formula  space group  system  theory  surface energy σ [J m⁻²]
TaOBr3  P42/mnm  (110) surface  r2SCAN+rVV10  0.12
HfSi2  Cmcm  (010) surface  r²SCAN  0.83